DFT results

Task: estimate the r2SCAN meta-GGA result for ScPd3In2 (space group P-3m1).
Answer: Sc 3d orbital occupancy per atom 1.7, Sc 3d-band center vs. E_F (occupied states) -2.61 eV, Pd 4d orbital occupancy per atom 9.3, Pd 4d-band center vs. E_F (occupied states) -3.40 eV, In 5s orbital occupancy per atom 1.1 and In 5s-band center vs. E_F (occupied states) -6.47 eV

Task: estimate the r2SCAN meta-GGA result for YCu₆Ga₆ (space group Immm, No. 71).
Answer: Y 4d orbital occupancy per atom 2.5, Y 4d-band center vs. E_F (occupied states) -2.72 eV, Cu 3d orbital occupancy per atom 9.7, Cu 3d-band center vs. E_F (occupied states) -3.58 eV, Ga 4s orbital occupancy per atom 1.2 and Ga 4s-band center vs. E_F (occupied states) -6.73 eV

Q: What does r2SCAN meta-GGA give for Ca₄Ag₃ (space group R3̄m, No. 166)?
A: The Ag 4d orbital occupancy per atom is 9.9 and the Ag 4d-band center vs. E_F (occupied states) is -5.14 eV.

Task: estimate the r2SCAN+rVV10 result for CaAl2Se4 (space group Cccm).
Answer: Al 3p orbital occupancy per atom 1.7, Se 4p orbital occupancy per atom 4.8 and occupied Se 4p band center relative to the valence band maximum -1.97 eV

Task: estimate the r2SCAN meta-GGA result for La₂CuAu (space group Pmc2₁, No. 26).
Answer: Au 5d orbital occupancy per atom 9.5 and Au 5d-band center vs. E_F (occupied states) -5.24 eV

Task: estimate the r2SCAN+U result for RbBa₂Ni₂F₉ (space group R3m, No. 160).
Answer: F 2p orbital occupancy per atom 5.8 and occupied F 2p band center relative to the valence band maximum -2.36 eV

Q: What does r2SCAN meta-GGA give for RhPt (space group R3̄m, No. 166)?
A: The Rh 4d orbital occupancy per atom is 8.2, the Rh 4d-band center vs. E_F (occupied states) is -2.81 eV, the Pt 5d orbital occupancy per atom is 8.9 and the Pt 5d-band center vs. E_F (occupied states) is -3.87 eV.

Q: What does r2SCAN meta-GGA give for MgNiIn (space group Pnma)?
A: The Ni 3d orbital occupancy per atom is 9.0, the Ni 3d-band center vs. E_F (occupied states) is -1.66 eV, the In 5s orbital occupancy per atom is 1.5, the In 5s-band center vs. E_F (occupied states) is -5.75 eV, the In 5p orbital occupancy per atom is 2.8 and the In 5p-band center vs. E_F (occupied states) is -2.52 eV.

Q: What does r2SCAN meta-GGA give for TaNb₂C₂ (space group Immm, No. 71)?
A: The Ta 5d orbital occupancy per atom is 3.8, the Ta 5d-band center vs. E_F (occupied states) is -3.18 eV, the Nb 4d orbital occupancy per atom is 4.0, the Nb 4d-band center vs. E_F (occupied states) is -3.26 eV, the C 2p orbital occupancy per atom is 3.2 and the C 2p-band center vs. E_F (occupied states) is -4.48 eV.

Q: What does r2SCAN meta-GGA give for KLiN₂H₄S₂O₆ (space group P2₁, No. 4)?
A: The K 3p orbital occupancy per atom is 6.0, the occupied K 3p band center relative to the valence band maximum is -10.76 eV, the N 2p orbital occupancy per atom is 4.3, the occupied N 2p band center relative to the valence band maximum is -4.08 eV, the H 1s orbital occupancy per atom is 0.5 and the occupied H 1s band center relative to the valence band maximum is -6.78 eV.

Task: estimate the r2SCAN+rVV10 result for Y5Bi2Sb2 (space group Cmce).
Answer: Y 4d orbital occupancy per atom 2.1, Y 4d-band center vs. E_F (occupied states) -2.42 eV, Bi 6s orbital occupancy per atom 1.6, Bi 6s-band center vs. E_F (occupied states) -11.37 eV, Bi 6p orbital occupancy per atom 3.8 and Bi 6p-band center vs. E_F (occupied states) -2.85 eV

Task: estimate the r2SCAN meta-GGA result for BaZrV₂O₈ (space group P3̄m1, No. 164).
Answer: Ba 5p orbital occupancy per atom 5.9, occupied Ba 5p band center relative to the valence band maximum -10.28 eV, Zr 4d orbital occupancy per atom 1.7, occupied Zr 4d band center relative to the valence band maximum -3.17 eV, V 3d orbital occupancy per atom 2.9 and occupied V 3d band center relative to the valence band maximum -2.94 eV

Task: estimate the r2SCAN meta-GGA result for Ti₃Ta₂MoB₄ (space group Amm2, No. 38).
Answer: Ti 3d orbital occupancy per atom 2.9, Ti 3d-band center vs. E_F (occupied states) -1.61 eV, Ta 5d orbital occupancy per atom 4.0, Ta 5d-band center vs. E_F (occupied states) -2.53 eV, Mo 4d orbital occupancy per atom 5.2 and Mo 4d-band center vs. E_F (occupied states) -2.61 eV

Task: estimate the r2SCAN+U result for ZnCoF₄ (space group P2₁/c, No. 14).
Answer: Zn 3d orbital occupancy per atom 10, occupied Zn 3d band center relative to the valence band maximum -4.01 eV, Co 3d orbital occupancy per atom 7.1, occupied Co 3d band center relative to the valence band maximum -2.08 eV, F 2p orbital occupancy per atom 5.8 and occupied F 2p band center relative to the valence band maximum -4.07 eV

Task: estimate the r2SCAN meta-GGA result for HfZrTiNi₃PdAs₄ (space group Pm, No. 6).
Answer: Hf 5d orbital occupancy per atom 3.2, Hf 5d-band center vs. E_F (occupied states) -3.30 eV, Zr 4d orbital occupancy per atom 3.1, Zr 4d-band center vs. E_F (occupied states) -3.09 eV, Ti 3d orbital occupancy per atom 3.0 and Ti 3d-band center vs. E_F (occupied states) -2.28 eV

Q: What does r2SCAN meta-GGA give for HgZn(AsO₄)(OH) (space group Pnma, No. 62)?
A: The Hg 5d orbital occupancy per atom is 9.8, the occupied Hg 5d band center relative to the valence band maximum is -4.81 eV, the Zn 3d orbital occupancy per atom is 9.9, the occupied Zn 3d band center relative to the valence band maximum is -3.87 eV, the H 1s orbital occupancy per atom is 0.3 and the occupied H 1s band center relative to the valence band maximum is -6.63 eV.